monoclinic ordered Hf$_{0.5}$Ti$_{0.5}$SeTe (Cm) | LDA | DOS near E$_F$ (about ±0.2 eV) 0.276 states/eV per atom
rhombohedral AgBaCu$_2$ (R$\bar{3}$m) | LDA+SOC | DOS near E$_F$ (about ±0.2 eV) 0.460 states/eV per atom | mean Fermi speed 4.974 10⁵ m/s
tetragonal Al$_5$CuRu$_4$ (P4/mmm) | AM05 | DOS near E$_F$ (about ±0.2 eV) 0.611 states/eV per atom
rhombohedral CuINi$_2$O$_6$ (R3) | r2SCAN | DOS near E$_F$ (about ±0.2 eV) 0.299 states/eV per atom | spin polarization P close to the Fermi level -75.21 % | maximum local spin moment 1.671 Bohr magnetons
hexagonal ordered Ta$_{0.5}$Nb$_{0.5}$Pd$_3$ (P$\bar{6}$m2), biaxial ε$_∥$ = -1%, (11$\bar{2}$0) plane | PBEsol | DOS near E$_F$ (about ±0.2 eV) 0.535 states/eV per atom | E(ε) − E(0) 3.923 meV/atom | average of the two in-plane principal stresses (tension taken as positive) -4.204 GPa
tetragonal Nb$_3$Pd$_2$ (I4/mmm) | SCAN | DOS near E$_F$ (about ±0.2 eV) 0.715 states/eV per atom
Rb2AgNiF6 (Fm-3m) | LDA | DOS near E$_F$ (about ±0.2 eV) 0.168 states/eV per atom | spin polarization P close to the Fermi level 98.92 % | maximum local spin moment 0.935 Bohr magnetons
Y2PdAu3Ga4 (P-4m2) | HSE06 | DOS near E$_F$ (about ±0.2 eV) 0.392 states/eV per atom